DFT results

perovskite SrTiO3, (001) film at +0.5% biaxial strain, space group Ima2
functional: r2SCAN+rVV10
remark: not checked against measurements; its symmetry isn't settled
theoretical band-gap energy: 2.43 eV

TiO₂:Al (rutile, 2 Al_Ti + 1 V_O in 8 f.u.), (101) epilayer, +1% biaxial strain, most stable atomic arrangement identified, sp. gr. P1
functional: DD-PBE0 on r2SCAN+rVV10 geometries
remark: not checked against measurements
theoretical band-gap energy: 3.78 eV

In-doped layered hexagonal AlN (16.7% of cation sites, layers held flat), cell and ions relaxed to zero stress, single Al₄₀In₈N₄₈ SQS cell
functional: DFT-LDA
remark: the same calculation in HSE06 missed its lab check
theoretical band-gap energy (counting any defect levels): 2.40 eV

antipolar Pbca phase of Hf₀.₅Zr₀.₅O₂ with 25% Ce substitution on the cation sublattice, cell and ions relaxed to zero stress, single Hf₁₂Zr₁₂Ce₈O₆₄ SQS cell
functional: r2SCAN meta-GGA
remark: not checked against measurements
theoretical band-gap energy (counting any defect levels): 2.29 eV

Pca2₁ ZrO₂ with an uncompensated oxygen-vacancy concentration of 4.69% of the O sublattice, Zr₃₂O₆₁ supercell, cell shape and volume relaxed to zero stress
functional: HSE06 hybrid DFT
remark: not checked against measurements
theoretical band-gap energy (counting any defect levels): 2.14 eV

Al-doped, O-deficient tetragonal Hf₀.₅Zr₀.₅O₂ (P42/nmc) with Al on 6.25% of cation sites and compensating vacancies on 1.56% of O sites, on a (001) polar-phase template at +1% epitaxial strain, in its own energetically favored orientation, one Hf₁₅Zr₁₅Al₂O₆₃ quasirandom configuration
functional: HSE06 on r2SCAN+rVV10 geometries
remark: not checked against measurements; the tetragonal cell is distorted, and is tetragonal only on average
theoretical band-gap energy (counting any defect levels): 5.64 eV

gadolinium and gallium co-doped monoclinic Hf₀.₅Zr₀.₅O₂ (P21/c) on 6.25% and 6.25% of cation sites respectively, with 3.12% of O sites vacant for charge compensation, cell and ions relaxed to zero stress, single Hf₁₄Zr₁₄Gd₂Ga₂O₆₂ SQS cell
functional: HSE06 hybrid DFT
remark: not checked against measurements; 4f levels left out
theoretical band-gap energy (counting any defect levels): 5.54 eV

CdHfO₃ (4H), P1, fully optimized at zero pressure
functional: HSE06 on r2SCAN+rVV10 geometries
remark: not checked against measurements; the 4H hexagonal cell's phonons weren't tested
theoretical band-gap energy: 3.83 eV

gadolinium- and silicon-doped Pca2_1 Hf₀.₅Zr₀.₅O₂ with the two dopants on 12.5% and 6.25% of the cation sites respectively and 3.12% of the O sites vacant for charge compensation, zero stress, one Hf₁₃Zr₁₃Gd₄Si₂O₆₂ SQS supercell, coherent switching, oxygen moving across the cation planes, Pbcm pathway
functional: HSE06 on r2SCAN+rVV10 geometries
remark: a more distorted form of the stress-free polar phase is lower; 4f levels left out
theoretical band-gap energy (at the transition state): 5.02 eV

single-layer GaS capped with an antiparallel HfS₂ monolayer in the AbbA CbA arrangement, atomic planes listed from the bottom, A/B/C for anions, layers strained to share one in-plane unit cell
functional: DFT-LDA
remark: not checked against measurements
theoretical band-gap energy: 0.76 eV

scandium-doped HfO₂ in the polar Pca2_1 phase, Sc on 6.25% of cation sites with compensating V_O on 1.56% of O sites, (001) thin film under +2% biaxial strain, one quasirandom Hf₃₀Sc₂O₆₃ supercell
functional: r2SCAN meta-GGA
remark: not checked against measurements
theoretical band-gap energy (counting any defect levels): 4.01 eV

polar orthorhombic (Pca21) ZrO2 with Y on 12.5% of the cation sites and Mo on 6.25% of the cation sites, stress-free, one quasi-random Zr26Y4Mo2O64 cell
functional: HSE06 on r2SCAN+rVV10 geometries
remark: not checked against measurements
theoretical band-gap energy (counting any defect levels): 3.12 eV

non-polar orthorhombic (Pbcn) Hf0.5Zr0.5O2 with Si on 12.5% of the cation sites, stress-free, one quasi-random Hf14Zr14Si4O64 cell
functional: DFT (PBEsol)
remark: not checked against measurements
theoretical band-gap energy (counting any defect levels): 4.07 eV

Pca2_1 Hf₀.₅Zr₀.₅O₂:Ge with 6.25% Ge on the cation sublattice and 1.56% uncompensated O vacancies on the O sublattice, cell and ions relaxed to zero stress, single Hf₁₅Zr₁₅Ge₂O₆₃ SQS cell
functional: r2SCAN meta-GGA
remark: not checked against measurements
theoretical band-gap energy (counting any defect levels): 3.05 eV

rutile TiO2 with 4 F for O and 1 Ti vacancy in 16 formula units, lowest arrangement found, stress-free, space group P1
functional: DFT (PBEsol)
remark: not checked against measurements
theoretical band-gap energy: 2.03 eV

single-layer MoS₂ stacked on polar single-layer CuGaP₂Se₆, commensurate 2×2/1×1 heterobilayer, strain applied to the polar layer, whose dipole points at MoS₂ on its Cu side
functional: HSE06 on r2SCAN+rVV10 geometries
remark: not checked against measurements
theoretical band-gap energy: 1.93 eV